Simulation summary

1. interface between Rh(111) and LaInO3(100): r²SCAN+rVV10 (remark: this method failed a lab check: a work of adhesion's change between two substrates) W_sep 1.85 J/m², interfacial work of adhesion (bounded above by 2γ of the metal) 1.85 J/m², equilibrium wetting angle θeq 108 °
2. ZnO(10-10) covered by OsAl2(001): r²SCAN+rVV10 with HSE06 band edges hole barrier from OsAl2 into ZnO 2.01 eV, electron barrier from ZnO into OsAl2 0.520 eV